DFT results

DFT (r2SCAN) gives a Ga atom (bonded to 4 O; 3.58 Å from the defect) at interstitial H (charge -1; as H on metal; nearest metals In at 1.9 Å, In at 2.1 Å, In at 3.0 Å, Zn at 3.3 Å and Ga at 3.6 Å) in a-InGaZnO (In:Ga:Zn = 4:2:3) (remark: not checked against measurements; a learned potential made the glass; usually not the lowest form at this charge; without the cell's charged background, about 0.2 eV higher per unit of positive charge; with the core hole its sign may differ) an initial-state Ga 1s binding energy relative to the average for gallium in the defect-free film of 0.01 eV and an initial-state Ga 1s core-level shift (CLS) from the same atom's binding energy in the pristine structure of -0.01 eV.